Simulation summary

| Formula | Symmetry | Functional | Elastic stiffness coefficient c66 [GPa] | observed |
|---|---|---|---|---|
| hcp yttrium | P6₃/mmc, #194 | vdW-DF-cx | 26.1 | C66 = 24.7 GPa (hcp, 300 K) |